First-principles data

Formula; System; Theory; Remark; Result
freestanding 2H-WSe2 (monolayer, 2% biaxial tensile strain) with one adsorbed Ti atom; -; r²SCAN+rVV10; -; stable charge state at midgap Fermi level 0.00 e
NO on Se's site in free-standing monolayer 1T-PtSe2; -; rev-vdW-DF2; -; stable charge state at midgap Fermi level 0.00 e
trigonal Te; substitutional carbon, chemical potentials referenced to the elemental phases; HSE06 hybrid DFT; "an unsure finite-size correction; not checked against measurements"; most stable charge state with the Fermi level at midgap -1 e
Hf_Se in free-standing monolayer 2H-MoSe2; -; r²SCAN+rVV10; -; stable charge state at midgap Fermi level 0.00 e
Si_Se in free-standing monolayer 1T-ZrSe2; -; dielectric-dependent range-separated hybrid r²SCAN; "a further charge may be stable; a charge is only barely stable"; "stable charge state at midgap Fermi level 2 e; largest stable q (signed) 2 e; q_min (stable charge states) -2 e"
CH2 substituting for Te in freestanding monolayer 2H-MoTe2; -; rev-vdW-DF2; -; stable charge state at midgap Fermi level 0.00 e